At the DFT-LDA level, the polar Pca2₁ phase of HfO2 with 6.25 cat.% Y and 6.25 cat.% Ta ((001)-oriented film, ε = -2% (biaxial), one Hf28Y2Ta2O64 special quasirandom structure, monodomain, x1 along the long cell axis, x3 along P referenced to fluorite) (remark: not checked against measurements) shows an effective piezoelectric coefficient d33,f of a clamped film along the film normal of -2.26 pm/V.